{"formula": "hexagonal Ga3Rh2NiZr3", "sg": "P-62m", "xc": "r²SCAN", "Zr 4d partial density of states at the Fermi level per eV per Zr atom": 0.58, "Ni 3d partial density of states at the Fermi level per eV per Ni atom": 0.41, "Rh 4d partial density of states at the Fermi level per eV per Rh atom": 0.38, "Ga 4s partial density of states at the Fermi level per eV per Ga atom": 0.020, "Ga 4p partial density of states at the Fermi level per eV per Ga atom": 0.38}
{"formula": "monoclinic AuRbI3", "sg": "C2/m", "xc": "r2SCAN+rVV10", "density of states effective mass for electrons [m₀]": 1.1, "effective density of states for electrons at T = 300 K [cm⁻³]": 2.9e+19, "energy offset of the second conduction band from the first [eV]": 2.41, "mh [m₀]": 0.42, "density-of-states mass md* for holes [m₀]": 1.0, "effective density of states in the valence band at 300 K [cm⁻³]": 2.7e+19}